First-principles data

## Sr2Nb5O9 in P4/mmm
GGA-PBEsol results
density: 6.37 g/cm³
energy above competing phases: 41 meV/atom
states at Fermi level: 0.17 per eV per atom

## tetragonal Zn3MnS4 in I-42m
HSE06, on the structure from r²SCAN results
electronic permittivity: 5.10

## rhombohedral ordered In1.5Ga0.5O3 in R-3
r²SCAN with the gap of HSE06, with independent particles results
film's extinction coefficient k at 532 nm: 0.00
film's refractive index n at 532 nm: 2.04

## Heusler LiNi2Ge, (210) facet, no spin
r2SCAN meta-GGA results
surface energy: 1.5 J/m2